Calculations on the reaction Ir(cyclo[CCHCHCHCH])* → Ir* + cyclo[CCHCHCHCH]* on Ir(100) with optB88-vdW//rev-vdW-DF2 (remark: this method puts whole depositions too far uphill; an adsorbate's ring lies on the surface, and has nearly left its metal) yield a reaction energy relative to isolated adsorbed species, without coadsorbate interactions of 0.17 eV.
With PBEsol, we obtain for vacancy-assisted diffusion of substitutional niobium on tantalum sites in rock-salt TaC (Fm$\bar{3}$m, #225) (path: the lowest for long-range travel) (remark: a rival form or path lies close; not checked against measurements) a minimum eigenvalue of ΔP$_{ij}$ = P$_{ij}$(saddle) − ⟨P$_{ij}$(ground state)⟩, averaged over orientations, P being the elastic dipole tensor (positive for expansion) of -2.7 eV, an intermediate principal component of the activation elastic dipole, saddle point minus orientation-averaged ground state (positive if it expands the crystal) of 10.0 eV and a maximum eigenvalue of the elastic dipole difference P$_{saddle}$ − ⟨P$_{gs}$⟩, with ⟨ ⟩ the average over orientations (positive = expansive) of 35.8 eV.
With RPBE//rev-vdW-DF2, we obtain for the elementary step SiH$_{4}$* → SiH$_{3}$* + H* on the Si-precovered (15.8 per nm²) Si-terminated PtSi(011) surface, axes b < a < c (lateral cell area: 1.58 nm²) (remark: not checked against measurements; the surface itself rearranges; the layer rearranges into a lower form than its reference; an adsorbed state may be short-lived; the search may have missed a lower arrangement of the layer) a reaction energy relative to isolated adsorbed species, without coadsorbate interactions of -1.09 eV.
Calculations on interstitial H near the monoclinic ZrO$_{2}$(001)/amorphous SiO$_{2}$ interface (distance to interface 1 = 1.5 Å, in a-SiO$_{2}$, CN(O) = 1 at q = +1, CN(Si) = 1 at q = -1) with HSE06 (remark: one site in one model; includes a wider rearrangement of the stack; the H stays a proton, with its electrons on the stack's own atoms; not converged with the cell's size; its depth differs with its charge; this method missed its lab check) yield an effective electron correlation energy, U_eff, of the defect in charge state 0 of -2.04 eV.
Calculations on an interstitial potassium atom (K$_\text{i}$) in GaAlSb$_{2}$ (P$\bar{4}$m2, #115) (alloy with ordered site occupancies) with DD-RSH-CAM yield a nearest-neighbor K-Ga distance (charge state +1) of 2.86 angstrom.
With r2SCAN+rVV10, we obtain for the reaction Se-Se + H2O → Se-OH + H-Se of one molecule with one Se-Se bond in amorphous-phase As$_{2}$Se$_{3}$ (at one 2.46 Å bond picked for a low transition state, with the attacked Se bonded to 1 As and 1 Se, and the leaving Se to 1 As and 1 Se at an angle of 80° to the bond, in the product) (remark: a learned potential made the glass) a Bader charge on Se at the site of attack of 0.22 e, a q$_{Bader}$(leaving Se) of -0.09 e, a q$_{Bader}$(O of the molecule) of -1.11 e and a Bader effective charge of the H atom that undergoes transfer of -0.02 e.
Calculations on the metal with the most spin at an O vacancy holding one H (charge 0; with one electron trapped on metals) in amorphous InGaZnO_x (In/Ga/Zn molar ratio 3/1/2) with LAK on r2SCAN geometries (remark: not checked against measurements; a learned potential made the glass; the isotropic part lacks core polarization; such forms are almost never the stable ones; most sites may ionize in a larger cell) yield a ¹¹⁵In A$_{iso}$, averaged over the 4 sites where that atom is In of 5882 MHz, an isotropic ¹¹⁵In HFCC (minimum over 4 sites with In as that atom) of 2300 MHz, a highest ¹¹⁵In Fermi contact hyperfine coupling over 4 sites where the metal in question is In of 7444 MHz and a 1σ of the isotropic ¹¹⁵In HFC over 4 sites where that metal is In of 2422 MHz.
With PBEsol ΔSCF on r2SCAN+rVV10 geometries, we obtain for a C atom (in C2H6N; bonded to 3 H and N; C-N 1.45 Å; one of 2 alike) of the adsorbed product of the step Hf(NMe2)3* → Hf(NMe2)2* + NMe2* (earlier: Hf(NMe2)4 dissociates at its bond to NMe2) on bare amorphous InGaZnO4 (coverage 0.86 per nm²) (remark: its lab check passed, but had no case like this; one small patch, and a learned potential made the glass; the product may have lower forms) a C 1s BE (vs. E$_{vac}$ of the adsorbate-free surface, one-point calibration to experiment) of 290.88 eV.